With HSE06 with spin–orbit coupling, we obtain for the GaP<sub>0.125</sub>Sb<sub>0.875</sub>/CdS<sub>0.625</sub>Se<sub>0.375</sub> heterojunction, (110) orientation, at the in-plane lattice constant of InP a hole barrier from the first layer into the second of 1.806 eV, a computed first layer's gap of 0.630 eV and a computed second layer's gap of 1.755 eV.